| crystal | system | method | remark | result |
|---|---|---|---|---|
| Al2O3 (amorphous, clean surface) | etch step CH3Cl(g) → CH3 (on 1 O) + Cl (on 1 Al), with the surface's O-Al and O-Al formed, and O-Al parted (CH3Cl breaking its C-Cl bond), 1.11 nm² slab model | rev-vdW-DF2//r2SCAN+rVV10 | not checked against measurements; one patch of a glass that a learned potential made | reactant adsorption energy (negative if bound) -0.77 eV; product energy relative to the separated reactants -1.54 eV |
| the reaction Ti(CH3)Cl3* → Ti(CH3)Cl2* + Cl* on Al-terminated γ-TiAl(110) precovered with 17.5 Al per nm² | 1.37 nm² cell | RPBE//rev-vdW-DF2 | DFT didn't follow the whole path | apparent activation energy relative to the gas-phase reactant 0.38 eV |
| fluorinated (-111) surface of monoclinic HfO2 with 18.3 F atoms per nm² | C atom (bonded to 4 C) of intact adsorbed dicobalt hexacarbonyl tert-butylacetylene, adsorbate coverage of 0.76 per nm² | r2SCAN ΔSCF on r2SCAN+rVV10 geometries | its lab check passed, but had no case like this; the surface is metastable, as it has a lower form; a bond of the surface opens; less sure, as electrons probably drifted into a level that the hole pulls down | C 1s core ionization energy (relative to the vacuum level of the surface with no adsorbate, calibrated using one experimental peak) 291.33 eV |
| V_O near the a-La2O3/a-SiO2 interface | 1.2 Å into the amorphous SiO2 from interface 1, total charge 0, reaction: Si-Si + H2O → Si-OH + H-Si | r2SCAN+rVV10 | one path at one site in one model; a route with other bond changes is lower; the reactants have a lower arrangement; not checked against measurements | barrier for the forward reaction 1.64 eV |